First-principles data

At the transition-state theory on HSE06-D3(BJ)//r2SCAN+rVV10 level, GaCl3 adsorbed on amorphous SiO$_{2}$ surface with an OH density of 4.1 nm⁻² (1.45 nm² cell) (remark: not checked against measurements; one patch of a glass that a learned potential made; the slab has a lower form) shows an Arrhenius E$_{a}$ for molecular desorption at 250 °C of 1.26 eV, a log10 of the rate constant for non-dissociative desorption in s⁻¹ at 150 °C of 1.8, a log10 of the rate constant for non-dissociative desorption in s⁻¹ at 250 °C of 4.7, a log10 of the rate constant for non-dissociative desorption in s⁻¹ at 350 °C of 6.7 and a log10 of the rate constant for non-dissociative desorption in s⁻¹ at 450 °C of 8.1.